B12P6As3BiSb2 (space group Pm); r²SCAN; E_form: -0.05 eV/atom
ZrSnSTe₂Se, 2D slab; LDA; E_form: -0.59 eV/atom